Crystal & System & Method & Remark & Result \\
\hline
saddle-point configuration for an inward N hop at the Al-terminated NiAl(100) surface & the weakest-bound atom of a 10.6 N atoms/nm² adlayer (7 per cell), others kept on the surface, between its most stable site within 2.15 Å below the surface and that 2.15–4.3 Å deep & rev-vdW-DF2 & - & vertical offset of N above the highest atoms of the clean substrate -0.01 Å; interatomic distance between N and the closest other N 1.51 Å; N–Al nearest-neighbour distance 1.82 Å; N–Ni nearest-neighbour distance 1.84 Å; minimum separation between this N and the remaining N adatoms 1.51 Å; atoms-in-molecules (AIM) charge of nitrogen -1.22 e \\
interstitial nitrogen just below the ruthenium (10$\bar{1}$1) surface & 7 N adatoms per cell (10.6 nm⁻²), the most weakly bound one moved to its preferred site between 2.15 and 4.3 Å deep while the rest remain adsorbed & rev-vdW-DF2 & - & vertical offset of N above the highest atoms of the clean substrate -3.04 Å; N–Ru nearest-neighbour distance 1.97 Å; minimum separation between this N and the remaining N adatoms 4.82 Å; atoms-in-molecules (AIM) charge of nitrogen -1.03 e \\
atomic N on the stepped (211) facet of Ir & 9.6 N/nm² adlayer (7 per cell), weakest-bound atom in its most stable position, in the presence of the other adatoms & rev-vdW-DF2 & metastable, as a structure with two adatoms bonded lies lower & vertical offset of N above the highest atoms of the clean substrate 0.23 Å; N–Ir nearest-neighbour distance 1.96 Å; minimum separation between this N and the remaining N adatoms 2.75 Å; atoms-in-molecules (AIM) charge of nitrogen -0.62 e \\